Simulation summary

When H2KO6RbS2 (P-1) (2 + 2 superlattice) is calculated with DFT (r2SCAN), the enthalpy of formation is -1.54 eV atom⁻¹.

When a free-standing 2D crystal of BrLuO is calculated with DFT (LDA), the calculated smallest direct gap is 3.869 eV.

When Co2Ga2Sc (I4/mmm) is calculated with revTPSS (remark: doubtful: it includes the strain energy of another functional's geometry), the enthalpy of formation is -0.34 eV atom⁻¹.

When Al2SSe (Cmme) (2 + 2 superlattice) is calculated with DFT-PBEsol (remark: doubtful: the gap is so narrow that the bands may be inverted), the conduction-band effective mass is 0.34 m_0.